Calculated properties

titanium molybdenum telluride (TiMoTe4) (space group P-3m1), point defect I_{Te} (site 1 of 4), substitution level 1/24 | LDA | density of states within about 0.4 eV of the Fermi level: 0.418 states/eV per atom
IrRuRh4Ni2Al8 (space group Imm2) | r2SCAN | mean distance from Ir to its 8 nearest neighbours: 2.574 Å
Au3Ag3Al2 intermetallic (space group P-62m) | PET-OMat-S (machine-learned potential) (remark: without LO-TO splitting) | highest zone-center phonon: 259 cm-1
yttrium scandium indium nitride (Y2ScInN4) (space group Cmmm), neutral point defect Va_{In}, supercell of 32 atoms | r2SCAN (remark: doubtful: the moment doesn't fit the electron count, so bands are partly filled on this k-mesh) | net spin moment of the cell: 2.382 μB | largest spin moment on one atom: 0.281 μB
D019 WCo3 (space group P63/mmc), In substituting for W, 1 in 6 | r2SCAN | density of states within about 0.4 eV of the Fermi level: 0.733 states/eV per atom | spin polarisation near the Fermi level: -29.13 % | net spin moment of the cell: 8.831 μB | largest spin moment on one atom: 0.706 μB
Mg2La8In intermetallic (space group C2/m), (001) facet, 15.2 Å thin film | PBEsol | work function: 3.11 eV
Ti2VSe6 (space group C2/m), sheet, 1 layer | rVV10 | theoretical band gap: 0.00 eV
NbNi6In intermetallic (space group P4/mmm) | r2SCAN | lattice constant a: 3.669 Å | lattice constant c: 7.318 Å | density: 9.436 g/cm³ | mean distance to the nearest neighbour: 2.555 Å | mean distance from Nb to its 12 nearest neighbours: 2.559 Å